* Cu4SnP10 (R3m), neutral Cu vacancy (V_{Cu}) (3-fold site), calculated in a cell of 30 atoms: DFT (r2SCAN) mean outward displacement of first-shell atoms from the defect site -0.077 angstrom, max. displacement of host atoms 0.093 angstrom
* WMoSe4 (P-6m2), neutral Se vacancy (V_{Se}) (next to 3 W), calculated in a cell of 24 atoms: PBE+D3(BJ) mean outward displacement of first-shell atoms from the defect site -0.078 angstrom, max. displacement of host atoms 0.096 angstrom
* LiCo2O4 (P2/m), neutral Li vacancy (V_{Li}), calculated in a cell of 28 atoms: DFT-PBE mean outward displacement of first-shell atoms from the defect site 0.042 angstrom, max. displacement of host atoms 0.247 angstrom
* LiBaGaF6 (P312), neutral F vacancy (V_{F}), calculated in a cell of 27 atoms: DFT-PBE mean outward displacement of first-shell atoms from the defect site 0.096 angstrom, max. displacement of host atoms 0.323 angstrom
* WNbS2Se2 (P-6m2), neutral Se vacancy, 24-atom cell: PBE+D3(BJ) mean outward displacement of first-shell atoms from the defect site 0.121 angstrom, max. displacement of host atoms 0.169 angstrom
* CuO (P4_2/mmc), neutral Cu vacancy (V_{Cu}), calculated in a cell of 32 atoms: DFT-PBE mean outward displacement of first-shell atoms from the defect site 0.194 angstrom, max. displacement of host atoms 0.199 angstrom
* W4S5Se3 (P3m1), neutral Se-on-W antisite defect (Se_{W}) (site 3 of 4), calculated in a cell of 36 atoms: PBE+D3(BJ) mean outward displacement of first-shell atoms from the defect site 0.167 angstrom, max. displacement of host atoms 0.223 angstrom
* Ba2CaMoO6 (I4/m), neutral Ba vacancy, 40-atom cell: DFT-PBE mean outward displacement of first-shell atoms from the defect site 0.132 angstrom, max. displacement of host atoms 0.268 angstrom
* LaLuRh6B4 (P6/mmm), neutral Rh vacancy, 36-atom cell: DFT (r2SCAN) mean outward displacement of first-shell atoms from the defect site 0.006 angstrom, max. displacement of host atoms 0.143 angstrom
* Ge3Si3N8 (Pm), neutral N vacancy (V_{N}) (site 2 of 8), calculated in a cell of 28 atoms: DFT (r2SCAN) mean outward displacement of first-shell atoms from the defect site -0.079 angstrom, max. displacement of host atoms 0.317 angstrom
* HfB2 (P-3m1), neutral Hf vacancy (V_{Hf}), calculated in a cell of 54 atoms: DFT (r2SCAN) mean outward displacement of first-shell atoms from the defect site -0.022 angstrom, max. displacement of host atoms 0.035 angstrom
* Ga8Se5S3 (P3m1), neutral S vacancy (V_{S}) (site 1 of 3), calculated in a cell of 48 atoms: PBE+D3(BJ) mean outward displacement of first-shell atoms from the defect site -0.278 angstrom, max. displacement of host atoms 0.278 angstrom